DFT results

We ran rev-vdW-DF2//r²SCAN+rVV10 on atomic O adsorbed on hydroxylated α-Al2O3(0001), with 15.3 bridging OH per nm² (coverage 0.73 per nm²) (remark: not checked against measurements) and found that its adsorption energy, negative when adsorption is favourable is -1.59 eV and its adsorption energy per half O2 molecule consumed, free O2 as reference is 1.49 eV. When NH3 on the pristine trigonal α-quartz SiO2 (0001) surface closed by siloxane bridges (non-dissociative adsorption, θ = 0.70 nm⁻²) is calculated with RPBE-D3//r²SCAN+rVV10 (remark: not checked against measurements), the adsorption energy, negative when adsorption is favourable is -0.16 eV. When atomic F adsorbed on Si(111), with one CH3 on each top Si atom (surface concentration 0.87E14 cm-2) is calculated with ωB97M-V//r²SCAN+rVV10 (remark: not checked against measurements; a bond of the surface opens), the adsorption energy, negative when adsorption is favourable is -2.78 eV and the adsorption energy per half F2 molecule consumed, free F2 as reference is -1.97 eV. When SiMeCl3 adsorbed on Ru(0001), with a full layer of H in fcc hollows (non-dissociative adsorption, θ = 0.99 nm⁻²) is calculated with rev-vdW-DF2 (remark: not checked against measurements), the adsorption energy, negative when adsorption is favourable is -0.37 eV.